First-principles data

[SCAN] trigonal Gd₂O₂Se [P3̄m1], [0001] axis strained uniaxially by +0.75%: highest spin magnetic moment among all atomic sites = 6.838 Bohr magnetons
[DFT (PBEsol)] ilmenite-type MnSnO₃: highest spin magnetic moment among all atomic sites = 4.004 Bohr magnetons
[DFT (r2SCAN)] VCl₃, two-dimensional structure (remark: not the ground state): highest spin magnetic moment among all atomic sites = 1.889 Bohr magnetons
[PBE+U] trigonal CaV₂Si₂O₈ [P3̄c1]: highest spin magnetic moment among all atomic sites = 1.880 Bohr magnetons